{"compound": "gaseous MnO3", "system": "name: manganese trioxide", "method": "ωB97M-V//ωB97X-D3(BJ)", "remark": "not checked against measurements; the double hybrid and the other functionals disagree; spin-contaminated", "anion vertical detachment energy [eV]": 3.88}
{"compound": "gaseous Sb(NMe2)", "system": "name: (dimethylamido)antimony", "method": "ωB97M-V//ωB97X-D3(BJ)", "remark": "not checked against measurements", "anion vertical detachment energy [eV]": 1.09}
{"compound": "gaseous GaH3(OMe2)", "system": "name: (dimethyl ether)trihydridogallium", "method": "CCSD(T)//ωB97X-D3(BJ)", "remark": "not checked against measurements; the ion is at best metastable", "VDE (fragmented anion, loosely held together) [eV]": 1.08}
{"compound": "gaseous RuEt", "system": "name: ethylruthenium", "method": "B2GP-PLYP-D3(BJ)//ωB97X-D3(BJ)", "remark": "not checked against measurements", "anion vertical detachment energy [eV]": 0.55}
{"compound": "gaseous PdCp(OH)", "system": "name: (cyclopentadienyl)(hydroxo)palladium", "method": "ωB97M-V//ωB97X-D3(BJ)", "remark": "not checked against measurements", "anion vertical detachment energy [eV]": 2.45}
{"compound": "gaseous TiOI2", "system": "name: diiodooxotitanium", "method": "ωB97M-V//ωB97X-D3(BJ)", "remark": "not checked against measurements; unsure, as CCSD(T) disagrees; probably a little low, as the bonds to iodine come out too short", "anion vertical detachment energy [eV]": 3.22}
{"compound": "gaseous Ni(NMe2)", "system": "name: (dimethylamido)nickel", "method": "CCSD(T)//ωB97X-D3(BJ)", "remark": "not checked against measurements; a ground state's spin is unsure; spin-contaminated", "anion vertical detachment energy [eV]": 1.05}
{"compound": "gaseous ClF5", "system": "name: chlorine pentafluoride", "method": "ωB97M-V//ωB97X-D3(BJ)", "remark": "not checked against measurements; spin-contaminated", "anion vertical detachment energy [eV]": 6.19}
{"compound": "gaseous IrO2Br", "system": "name: bromodioxoiridium", "method": "ωB97M-V//ωB97X-D3(BJ)", "remark": "not checked against measurements; spin-contaminated", "anion vertical detachment energy [eV]": 3.10}
{"compound": "gaseous InMe3(thf)", "system": "name: trimethyl(tetrahydrofuran)indium", "method": "ωB97M-V//ωB97X-D3(BJ)", "remark": "not checked against measurements; the ion is at best metastable", "VDE (fragmented anion, loosely held together) [eV]": 1.13}
{"compound": "gaseous (CH2SiCl2)2", "system": "name: 1,1,3,3-tetrachloro-1,3-disilacyclobutane", "method": "CCSD(T)//ωB97X-D3(BJ)", "remark": "not checked against measurements", "anion vertical detachment energy [eV]": 2.76}
{"compound": "gaseous As(NH2)", "system": "name: amidoarsenic", "method": "r²SCAN-D4//ωB97X-D3(BJ)", "remark": "not checked against measurements", "anion vertical detachment energy [eV]": 0.70}
{"compound": "gaseous SnH3I", "system": "name: trihydridoiodotin", "method": "r²SCAN-D4//ωB97X-D3(BJ)", "remark": "not checked against measurements; probably a little low, as the bonds to iodine come out too short", "anion vertical detachment energy [eV]": 2.16}
{"compound": "gaseous PH(NH2)", "system": "name: amidohydridophosphorus", "method": "CCSD(T)//ωB97X-D3(BJ)", "remark": "not checked against measurements", "anion vertical detachment energy [eV]": 0.99}
{"compound": "gaseous Ru(CO)(CNMe)", "system": "name: carbonyl(methyl isocyanide)ruthenium", "method": "B2GP-PLYP-D3(BJ)//ωB97X-D3(BJ)", "remark": "not checked against measurements; lacks the spin-orbit correction", "anion vertical detachment energy [eV]": 1.93}
{"compound": "gaseous C2F3Cl", "system": "name: chlorotrifluoroethylene", "method": "PBE0-D3(BJ)//ωB97X-D3(BJ)", "remark": "not checked against measurements", "anion vertical detachment energy [eV]": 3.11}